Formula; Symmetry; Case; Theory; Result
Ti3Mo5; Im-3m; -; HSE06 hybrid DFT; DOS within ~0.4 eV of E_F 1.054 states/eV per atom
Zn7HgS7Te; Pm, no. 6; In_Zn (site 7 of 7), 1 in 14; DFT (PBEsol); substitution energy E_sub 1.63 eV
SnInCu3Pd4; Cm, no. 8; -; r2SCAN meta-GGA; V/N 14.9 Å³/atom
AlGaCu2Co2Ti2; P-4m2, no. 115; -; DFT (PBEsol); DOS within ~0.4 eV of E_F 0.760 states/eV per atom